harmonic transition-state theory on rev-vdW-DF2 predicts that *SiICH2CHCH2 → *SiCH2CHCH2 + *I on the Co/Si-terminated CoSi2(110) facet (remark: this method missed its lab check on barriers) has a log10 of the site-normalized backward rate constant in s⁻¹ at unit coverages, 300 °C of 6.2.

harmonic transition-state theory on RPBE//rev-vdW-DF2 gives the surface reaction SiHCl3* → SiHCl2* + Cl* on CsCl-type RuSi (110), Ru/Si-terminated, carrying 7.2 Cl per nm² beforehand (periodic surface cell of 0.97 square nanometres) (remark: the layer rearranges into a higher form than its reference, and a lower one may exist; an adsorbed state may be short-lived; the surface itself rearranges; DFT didn't follow the whole path) a log10 of the site-normalized backward rate constant in s⁻¹ at unit coverages, 300 °C of 3.4.

harmonic transition-state theory on r2SCAN+rVV10//rev-vdW-DF2 gives CH3CH2I* → CH2CH2I* + H* on Ru(0001) at a TMM precoverage of 2.9 nm⁻² (1.02 nm² cell, tmm: trimethylenemethane) (remark: the same calculation in rev-vdW-DF2 missed its lab check on clean surfaces' barriers; an adsorbed state may be short-lived; further bonds break past the saddle) a log10 of the site-normalized backward rate constant in s⁻¹ at unit coverages, 300 °C of 9.7.

harmonic transition-state theory on r2SCAN+rVV10//rev-vdW-DF2 gives Al(CH3)3I* + ZrI3* → Al(CH3)2I* + Zr(CH3)I3* over Al-terminated ZrAl3(110) in the D0_23 structure (remark: the same calculation in rev-vdW-DF2 missed its lab check on barriers; the saddle is only one stage's, and another may be higher; the barrier may be too low, as DFT didn't follow the whole path; DFT didn't follow the whole path) a log10 of the site-normalized backward rate constant in s⁻¹ at unit coverages, 300 °C of 3.0.

harmonic transition-state theory on r2SCAN+rVV10//rev-vdW-DF2 predicts that Si3H8* → SiH3SiHSiH3* + H* on Co/Si-terminated CoSi(100) with 3.4 preadsorbed CH2CHCH2 per nm² (periodic surface cell of 1.17 square nanometres) (remark: the same calculation in rev-vdW-DF2 missed its lab check on clean surfaces' barriers; the layer rearranges into a higher form than its reference, and a lower one may exist; the slab's lower magnetic state isn't used) has a log10 of the site-normalized backward rate constant in s⁻¹ at unit coverages, 300 °C of 10.6 and a base-10 logarithm of the reaction probability per incident gas molecule at 300 °C, if not blocked by the layer of 0.0.

harmonic transition-state theory on optB88-vdW//rev-vdW-DF2 predicts that the reaction WOF4* → WOF3* + F* on Si-terminated tetragonal WSi2(112) precovered with 12.1 O per nm² (1.24 nm² cell) (remark: the same calculation in rev-vdW-DF2 missed its lab check on clean surfaces' barriers; the surface itself rearranges; the layer rearranges into a higher form than its reference, and a lower one may exist; the barrier may be too high, as the path starts above the reactants' lowest state; may include a further rebuilding of the surface; DFT didn't follow the whole path; an earlier saddle may be higher) has a log10 of the site-normalized backward rate constant in s⁻¹ at unit coverages, 300 °C of -1.7.

harmonic transition-state theory on optB88-vdW//rev-vdW-DF2 gives the reaction H2O2* → 2 OH* on Mo(110) precovered with 1.1 PhMe per nm² (periodic surface cell of 1.75 square nanometres) (remark: the same calculation in rev-vdW-DF2 missed its lab check on clean surfaces' barriers; a lower path, on which other bonds change too, may exist; no saddle, as the path falls straight to the products; may be too fast, as any rise to the separated fragments isn't counted; a reactant or product has no intact minimum) a log10 of the site-normalized backward rate constant in s⁻¹ at unit coverages, 300 °C of -30.6.

harmonic transition-state theory on optB88-vdW//rev-vdW-DF2 predicts that the reaction Rh(CH2CHCH2)(CO)2* → Rh(CH2CHCH)(CO)2* + H* on Rh(111) (remark: the same calculation in rev-vdW-DF2 missed its lab check on barriers; a ligand is bound by another atom than usual) has a log10 of the site-normalized backward rate constant in s⁻¹ at unit coverages, 300 °C of 5.1.